NbTi2Ru3 (P4/mmm), on the lattice of ZrTi2Ru3
functional: GGA-PBEsol
remark: without LO-TO splitting
maximum zone-center phonon frequency (no LO-TO splitting): 309 cm⁻¹

CaPdRhP2 (I-4m2)
functional: PET-OMat-S (machine-learned potential)
remark: without LO-TO splitting
maximum zone-center phonon frequency (no LO-TO splitting): 412 cm⁻¹

Y3Pd2Al (P4/mmm)
functional: GGA-PBEsol
remark: without LO-TO splitting
maximum zone-center phonon frequency (no LO-TO splitting): 243 cm⁻¹

Cd2ZrN2 (P-3m1)
functional: r²SCAN
remark: without LO-TO splitting
maximum zone-center phonon frequency (no LO-TO splitting): 584 cm⁻¹